Calculated properties

r2SCAN meta-GGA run on La4NiSn2 (P21/m) finished: electric field gradient (EFG) Vzz at nickel nuclei = 15.4 ×10²¹ V/m², quadrupole asymmetry parameter for nickel = 0.12, magnitude of CQ(Ni) = 60.2 MHz, highest nuclear quadrupole resonance frequency of nickel = 30.2 MHz
r2SCAN meta-GGA run on cubic Mg3Pt2Al (Fd-3m) finished: Pt 5d PDOS at EF (states/eV/Pt atom) = 0.24, Al 3p PDOS at EF (states/eV/Al atom) = 0.60
r²SCAN+rVV10 run on trigonal Rb3KW2S8 (P-3m1) finished: mean atoms-in-molecules (AIM) charge on Rb = 0.87 e, mean atoms-in-molecules (AIM) charge on K = 0.80 e, mean atoms-in-molecules (AIM) charge on W = 1.86 e, mean atoms-in-molecules (AIM) charge on S = -0.89 e
r2SCAN meta-GGA run on orthorhombic Ti5ON4 (Immm) finished: ħω_p = 7.06 eV, RMS Fermi velocity = 6.04 ×10⁵ m/s, product of resistivity and mean free path = 6.18 ×10⁻¹⁶ Ω m², minimum plasma energy ħω_p = 6.52 eV, maximum plasma energy ħω_p = 7.75 eV, ρλ product along the best axis = 5.29 ×10⁻¹⁶ Ω m²